Simulation summary

r2SCAN meta-GGA predicts that Mg5NpN5 (C2/m) has an electron m* (∥ b) of 1.5 m_e, a me* at 9° from the ab-plane normal of 9.7 m_e and an electron effective mass along a direction 9° from [100] of 13 m_e.
r2SCAN meta-GGA gives Na2SrMgP2O8 (C2/c) a me* at 12° from the ab-plane normal of 0.46 m_e and an electron mass transverse to that direction of 0.49 m_e.
r2SCAN+U gives MnZnF6 (R-3) an in-plane (ab) electron effective mass of 3.8 m_e and an electron effective mass along the c axis of 2.2 m_e.
r2SCAN+rVV10 predicts that InAgLa2Se5 (Cmc21) has an electron mass parallel to the a-axis of 0.26 m_e, an electron effective mass along the c axis of 0.36 m_e and an electron m* (∥ b) of 0.50 m_e.
r2SCAN+U gives TaNiBiO6 (P42nm) an in-plane (ab) electron effective mass of 1.1 m_e and an electron effective mass along the c axis of 2.5 m_e.
r2SCAN+U gives MnSO4 (P-1) an effective mass of electrons at an angle of 11° to the crystallographic b axis of 0.97 m_e, an electron effective mass along a direction 20° from [100] of 1.6 m_e and a me* at 19° from the ab-plane normal of 1.8 m_e.
r2SCAN meta-GGA predicts that MgP2O6 (C2/c) has an electron effective mass at 20° from the normal to the bc plane of 0.49 m_e, an electron m* (∥ b) of 0.51 m_e and an electron effective mass at 20° from the c axis of 0.57 m_e.
r2SCAN meta-GGA gives Pd4Zr2HfSb4 (I-42m) an in-plane (ab) electron effective mass of 0.33 m_e and an electron effective mass along the c axis of 0.75 m_e.
r2SCAN+rVV10 predicts that TiCu3CsSe4 (P21/m) has an electron effective mass at 8° from the normal to the bc plane of 1.7 m_e, an electron effective mass at 8° from the c axis of 4.6 m_e and an electron m* (∥ b) of 7.1 m_e.
r2SCAN+U gives LiMn(SO4)(OH) (P21/c) an electron m* (∥ b) of 0.53 m_e, an electron effective mass at 4° from the c axis of 0.55 m_e and an electron effective mass at 4° from the normal to the bc plane of 0.65 m_e.
r2SCAN+rVV10 predicts that Cs(O2)4 (Immm) has an electron m* (∥ b) of 4.4 m_e, an electron mass parallel to the a-axis of 5.7 m_e and an electron effective mass along the c axis of 6.0 m_e.
r2SCAN meta-GGA gives RbAcH2F6 (C2/c) an electron effective mass at 15° from the c axis of 0.51 m_e and an electron mass transverse to that direction of 0.49 m_e.
r2SCAN meta-GGA gives La2As4O9 (P-1) an electron effective mass at 21° from the normal to the bc plane of 2.3 m_e, an electron effective mass at 18° from the c axis of 2.8 m_e and a conduction-band effective mass at 22° from [1−11] of 5.0 m_e.
r2SCAN+rVV10 gives In2NaRbBr4 (P2/m) a conduction-band effective mass at 10° from [101] of 0.49 m_e, an electron m* (∥ b) of 0.69 m_e and a conduction-band effective mass at 9° from [10−1] of 1.1 m_e.
r2SCAN meta-GGA gives Np2MnLiO8 (Cmmm) an electron m* (∥ b) of 1.5 m_e and an electron mass parallel to the a-axis of 20 m_e.
r2SCAN+rVV10 predicts that CsAuCl4 (C2/c) has an electron effective mass along a direction 2° from [100] of 1.1 m_e, an electron m* (∥ b) of 4.0 m_e and a me* at 2° from the ab-plane normal of 19 m_e.